Pca2₁ ZrO2, clamped to the polar phase's (101) plane at +2% biaxial strain, in its own lowest orientation
functional: DFT-LDA
remark: not checked against measurements
ΔE relative to the polar Pca2_1 film: 0.0 meV per formula unit